DFT results

CHGNet 0.3.0 (machine-learned potential) gives HfSi₅C₆ [R3] (-1.5% biaxial strain parallel to (0001)) a strain energy of 5.222 meV per atom and an average in-plane stress (tensile positive) of -5.118 GPa. optB88-vdW gives carbon dioxide (CO₂) [C2] (-3% biaxial strain parallel to (001)) a strain energy of 14.77 meV per atom and an average in-plane stress (tensile positive) of -8.630 GPa. DFT (LDA) gives InAl₂P₃ [I4̄m2] (ε = +3% along [001], all other strain components zero) a strain energy of 7.004 meV per atom and a uniaxial tensile stress (negative in compression) of 3.403 GPa. DFT-PBEsol gives Ba₂Sb [I4/mmm] (under uniaxial strain of -1.5% in the [110] direction) a strain energy of 1.208 meV per atom and a uniaxial tensile stress (negative in compression) of -0.645 GPa. DFT-PBEsol gives AgCuIn2Te4 [I-42m] (-2% biaxial strain in the (001) plane) a strain energy of 4.036 meV per atom and an average in-plane stress (tensile positive) of -1.052 GPa. DFT-PBEsol gives Rb₂HfBr₄I₂ [C2/m] (under uniaxial strain of +2.4% in the [010] direction) a strain energy of 0.898 meV per atom and a uniaxial tensile stress (negative in compression) of 0.310 GPa. DFT-r2SCAN predicts that MgCdZnS₃ [R3m] (under uniaxial strain of +2% in the [112̄0] direction) has a strain energy of 1.661 meV per atom and a uniaxial tensile stress (negative in compression) of 1.171 GPa. vdW-DF3-opt1 predicts that anticotunnite dilithium oxide (-2.4% biaxial strain parallel to (001)) has a strain energy of 5.525 meV per atom and an average in-plane stress (tensile positive) of -4.981 GPa. DFT-PBEsol gives BaCa₄Cd [P4/mmm] (-3% biaxial strain parallel to (001)) (remark: doubtful) a strain energy of 6.705 meV per atom. PET-OMAD-S (machine-learned potential) predicts that Mo [Im-3m] (-1.6% biaxial strain in the (110) plane) has a strain energy of 9.109 meV per atom and an average in-plane stress (tensile positive) of -6.202 GPa. DFT-PBEsol predicts that MgZnSe₂ [R3̄m] ((101̄0) biaxial strain, ε∥ = -3.6%, ε⊥ = 0) has a strain energy of 31.81 meV per atom and an average in-plane stress (tensile positive) of -7.597 GPa. AM05 gives hafnium monosulfide (HfS) [I4₁md] (-3% biaxial strain parallel to (001)) a strain energy of 32.85 meV per atom and an average in-plane stress (tensile positive) of -10.98 GPa. GFN1-xTB (tight binding) predicts that In₂GaAlP₄ [Cm] ((100) biaxial strain, ε∥ = -3.6%, ε⊥ = 0) has a strain energy of 34.89 meV per atom and an average in-plane stress (tensile positive) of -7.063 GPa. DFT-PBEsol gives 2H-silver aluminium oxide (+1.5% biaxial strain parallel to (112̄0)) a strain energy of 6.348 meV per atom and an average in-plane stress (tensile positive) of 6.012 GPa. PET-OMat-S (machine-learned potential) predicts that SrCaSb₄ [P1̄] (-0.5% biaxial strain parallel to (001)) has a strain energy of 0.347 meV per atom and an average in-plane stress (tensile positive) of -0.363 GPa. DFT-PBEsol predicts that PbSnSSe [R3m] (under uniaxial strain of +1.6% in the [11̄00] direction) has a strain energy of 1.238 meV per atom and a uniaxial tensile stress (negative in compression) of 0.957 GPa. MEAM (force field) predicts that 3C-aluminium nitride (under uniaxial strain of +1.5% in the [111] direction) has a strain energy of 1.893 meV per atom and a uniaxial tensile stress (negative in compression) of 3.933 GPa. PET-OMAD-S (machine-learned potential) gives half-Heusler titanium cobalt antimonide (+1.6% biaxial strain parallel to (001)) a strain energy of 7.455 meV per atom and an average in-plane stress (tensile positive) of 4.441 GPa. vdW-DF2 gives Ba₃HfZrTiO₉ [P3m1] (-1% biaxial strain parallel to (0001)) a strain energy of 3.084 meV per atom and an average in-plane stress (tensile positive) of -3.157 GPa. vdW-DF-cx gives titanium nitride bromide (TiNBr) [R3̄m] (under uniaxial strain of -2% in the [112̄0] direction) a strain energy of 2.957 meV per atom and a uniaxial tensile stress (negative in compression) of -2.927 GPa. PET-MAD-S 1.6+D3(BJ) (machine-learned potential) predicts that Sb₄S₃SeTe₂ [R3m] (shear strain of +1.8% between the [112̄0] and [11̄00] directions) has a strain energy of 0.775 meV per atom and a shear stress τ of 0.496 GPa. DFT-r2SCAN gives Ga₃AlAs₂Sb₂ [P3m1] (-1% biaxial strain parallel to (112̄0)) a strain energy of 2.056 meV per atom and an average in-plane stress (tensile positive) of -1.334 GPa. PET-OMat-S (machine-learned potential) predicts that LT-TiPtGe (-0.8% biaxial strain parallel to (001)) has a strain energy of 1.218 meV per atom and an average in-plane stress (tensile positive) of -1.346 GPa. PET-OMAD-S (machine-learned potential) predicts that Cs4TlI4Cl [I4] (-0.8% uniaxial strain along [100]) has a strain energy of 0.131 meV per atom and a uniaxial tensile stress (negative in compression) of -0.111 GPa.